Simulation summary

* Ta2ZrN3 [P-62m, hexagonal], (10-10) surface, 13.7 Å film: optB88-vdW (remark: doubtful: it includes the strain energy of another functional's geometry) surface energy 3.07 J/m2
* ordered Ga0.8Al0.2P [I-4, tetragonal], (100) surface, 13.1 Å film: PBE+D3 (remark: doubtful: it includes the strain energy of another functional's geometry) surface energy 1.33 J/m2
* LiCu2F5 [Cmcm, orthorhombic], (001) surface, 9.7 Å film: PET-OMat-S (machine-learned potential) surface energy 0.26 J/m2
* TiW [P21/m, monoclinic], (001) surface, 10.3 Å film: PET-MAD-S 1.6 (machine-learned potential) surface energy 2.71 J/m2
* rutile chromium dioxide, (001) surface, 5.8 Å film: PET-OMat-S (machine-learned potential) surface energy 1.13 J/m2
* TlAlPAs [P3m1, trigonal], (11-20) surface, 10.3 Å film: r2SCAN (remark: doubtful: it includes the strain energy of another functional's geometry) surface energy 0.43 J/m2
* dicesium trisulfide [Cmc21, orthorhombic], (100) surface, 11.4 Å film: LDA (remark: doubtful: it includes the strain energy of another functional's geometry) surface energy 0.31 J/m2
* beta-beryllia, (001) surface, 12.1 Å film: RPBE+D3 (remark: doubtful: it includes the strain energy of another functional's geometry) surface energy 2.48 J/m2
* ordered W0.5Mo0.5 [Cmmm, orthorhombic], (010) surface, 6.7 Å film: MACE-MPA-0 (machine-learned potential) surface energy 3.05 J/m2
* MgZnO2 [Cmmm], (010) surface, 11.8 Å film: rigid-ion Morse (force field) surface energy 2.92 J/m2
* TiNbC2 [R-3m, rhombohedral], (10-10) surface, 4.5 Å film: PBE surface energy 3.86 J/m2
* wurtzite magnesia [P63mc, hexagonal], (10-10) surface, 8.6 Å film: rigid-ion Morse (force field) surface energy 1.22 J/m2; vs observed: MgO (Fm-3m): mean surface energy 1 J/m² (298 K, in vacuum)
* VWSi4 [Cmmm, orthorhombic], (010) surface, 15.6 Å film: r2SCAN (remark: doubtful: it includes the strain energy of another functional's geometry) surface energy 2.45 J/m2
* NaBiF4 [R-3m], (11-20) surface, 6.0 Å film: rSCAN (remark: doubtful: it includes the strain energy of another functional's geometry) surface energy 0.36 J/m2
* ordered Cd0.5Hg0.5Te [R3m, rhombohedral], (11-20) surface, 4.6 Å film: PBEsol surface energy 0.19 J/m2
* FePdNi [Imm2, orthorhombic], (010) surface, 3.5 Å film: PBEsol surface energy 2.36 J/m2